Calculated properties

revPBE+D3 run on Ba2O7Si2Zn in C2/c finished: formation energy = -2.7 eV/atom
PBE+D3 run on ZnCr2O4 in Fd-3m finished: isotropic shear modulus = 62.7 GPa, isotropic Young's modulus = 169 GPa, isotropic Poisson's ratio = 0.348, elastic constant C11 = 254 GPa, elastic constant C12 = 151 GPa, elastic constant C13 = 151 GPa